MACE-MPA-0 (machine-learned potential) predicts that a Cu$_3$Ir$_2$(10$\bar{1}$1) slab [R$\bar{3}$m] (4.6-Å-thick slab) has a surface energy γ of 2.0 J m⁻².

r2SCAN predicts that a Mg$_3$Sr$_4$(101) slab [I4/mmm] (8.1-Å-thick slab) has a work function φ of 2.6 eV.

r2SCAN-L gives a neutral V-on-Ta antisite (site 1 of 2) in VTa4NbC6 [P-3m1] (48-atom cell) an average DOS within approximately ±0.4 eV of the Fermi level of 0.370 states/eV per atom.

PBEsol predicts that a Ni$_4$CaSi$_6$(001) slab [I$\bar{4}$2m] (8.4-Å-thick slab) (remark: doubtful) has an average DOS within approximately ±0.2 eV of the Fermi level of 0.444 states/eV per atom.